First-principles data

formula  symmetry  case  theory  substitution energy [eV]
disilicon dinitride oxide  Cmc21  hydrogen on the oxygen site, substitution level 1/12  MACE-MPA-0 (machine-learned potential)  5.39